| compound | space group | system | functional | remark | result |
|---|---|---|---|---|---|
| monoclinic As3In5N2 | No. 8 | C_N, 1 of 6 replaced | WC | - | density of states within about 0.4 eV of the Fermi level 0.164 states/eV per atom |
| (100) tetragonal AsCaGeRu2 surface | No. 107 | film 4.2 angstroms in thickness | DFT (r2SCAN) | - | mean distance to the nearest neighbour 2.527 Å; distance between the film's outermost nuclei 2.776 Å; shortest distance between two atoms 2.430 Å |
| (101) tetragonal AuCa4Pt surface | No. 123 | film 4.0 angstroms in thickness | r²SCAN+D3(BJ) | - | surface energy 0.65 J/m2 |
| Al8PAs3Sb4 | Pm | - | r²SCAN+D4 | - | calculated widest gap near the Fermi level 0.998 eV; calculated gap between filled and empty levels 0.998 eV |
| Zr3CoSi3 | C2/m | Hf substituting for Zr (7-fold site), 1 in 18 | DFT-PBEsol | - | substitution energy 0.25 eV |
| orthorhombic La3O6Sc | No. 38 | - | DFT (r2SCAN) | - | lattice constant a 3.912 Å; lattice constant b 9.437 Å; lattice constant c 8.515 Å |
| Pb2Sn2S3Se | P4mm | (110) surface, 5.9 Å film | DFT-PBEsol | - | calculated smallest direct gap 1.177 eV |
| Ba2Pd6BAs | R-3m | P substituting for B, 1 in 4 | DFT (r2SCAN) | - | lattice constant a 6.142 Å; lattice constant c 18.28 Å; mean distance from the doped site to its 6 nearest neighbours 2.322 Å; change in volume per atom 1.850 % |
| tetragonal Co3Rh3TiW | No. 115 | W_Rh⁰ (next to 4 Co, 4 Rh and 4 Ti), 32-atom supercell | HISS | - | density of states within about 0.4 eV of the Fermi level 0.314 states/eV per atom |
| (110) tetragonal MnMoSc2 surface | No. 99 | film 4.3 angstroms in thickness | hybrid DFT (HSE06) | - | density of states within about 0.2 eV of the Fermi level 0.989 states/eV per atom |
| BaLaRu2Ge2 | P4mm | Pt substituting for Ru, 1 in 8 | r²SCAN+rVV10 | - | density of states within about 0.4 eV of the Fermi level 0.612 states/eV per atom |
| monoclinic CuNi3Sn3 | No. 8 | - | DFT (r2SCAN) | - | shortest distance between two atoms 2.440 Å |
| Ba8Pt5 | Amm2 | neutral Ba vacancy (9-fold site), 26-atom cell, Pt-rich | rev-vdW-DF2 | doubtful: it includes the strain energy of another functional's geometry | formation energy 0.78 eV |
| (11-20) trigonal Au3CuIn2Sn3 surface | No. 156 | film 9.2 angstroms in thickness | r²SCAN+SOC | doubtful | density of states within about 0.2 eV of the Fermi level 0.311 states/eV per atom |
| (010) orthorhombic Fe2GaMn surface | No. 71 | film 8.0 angstroms in thickness | HISS | doubtful | work function 4.37 eV |
| PtSe2 | R-3m | - | HSE12s | - | calculated smallest direct gap 1.113 eV |
| β-Ge3N4 | No. 176 | Au_Ge, 1 of 18 replaced | MS0 | - | calculated widest gap near the Fermi level 0.764 eV; calculated gap between filled and empty levels 0.764 eV |
| monoclinic CaSc2Zn9 | No. 12 | - | vdW-DF2 | - | density of states within about 0.4 eV of the Fermi level 0.639 states/eV per atom |
| orthorhombic CrN6Ti3Zr2 | No. 38 | V_N⁰ (site 5 of 6), 24-atom cell, μi = μi(pure element) | DFT (r2SCAN) | doubtful: it includes the strain energy of another functional's geometry | formation energy 3.08 eV |
| (100) tetragonal GaGe2MgSr surface | No. 119 | film 4.3 angstroms in thickness | hybrid DFT (HSE06) | - | work function 3.47 eV |
| trigonal Sc2Se3 | No. 164 | two-dimensional structure, layer count 3 | r²SCAN+D3(BJ) | - | ionization potential 6.60 eV |
| tetragonal TiZn | No. 123 | - | DFT-PBEsol | - | formation energy -0.22 eV/atom |
| trigonal IrNbO9W | No. 143 | Cl_O (next to 1 Ir and 1 W), 1 of 27 replaced | SCAN+rVV10 | doubtful: it includes the strain energy of another functional's geometry | substitution energy 0.43 eV |
| Pb2Pd | - | (100) surface slab, roughly 14 angstroms thick | TM | - | work function 3.78 eV |
| (001) orthorhombic AlCaGa2InIr surface | No. 51 | film 21.3 angstroms in thickness | r²SCAN+SOC | - | density of states within about 0.2 eV of the Fermi level 0.365 states/eV per atom |
| monoclinic Al2GaHfZn3 | No. 12 | - | DFT-PBEsol | - | volume 17.5 Å³/atom |
| monoclinic Mo4S3Se2Te3 | No. 6 | S_Te⁰ (site 3 of 3), 24-atom supercell | GW (G0W0 from r²SCAN) | - | calculated widest gap near the Fermi level 1.161 eV; calculated gap between filled and empty levels 1.161 eV |
| triclinic NiZn3Zr | No. 2 | - | DFT-PBEsol | - | density of states within about 0.4 eV of the Fermi level 0.548 states/eV per atom |
| tetragonal Ba4Ca5 | No. 139 | V_Ca⁰ (next to 6 Ba and 6 Ca), 27-atom host supercell, Ca-rich regime | hybrid DFT (HSE06) | doubtful: it includes the strain energy of another functional's geometry | formation energy 0.88 eV |
| hexagonal CCoZr | No. 189 | V_C⁰ (9-fold site), 27-atom supercell | DFT-PBEsol | - | density of states within about 0.4 eV of the Fermi level 0.575 states/eV per atom; net spin moment of the cell 0.000 μB; largest spin moment on one atom 0.000 μB |
| (101) tetragonal Al2Se4Zn surface | No. 121 | film 14.6 angstroms in thickness | hybrid DFT (HSE06) | - | surface energy 0.55 J/m2 |
| Fr3MnO4 | Imm2 | N substituting for O (6-fold site), 1 in 16 | DFT (r2SCAN) | - | net spin moment of the cell 7 μB; largest spin moment on one atom 1.558 μB |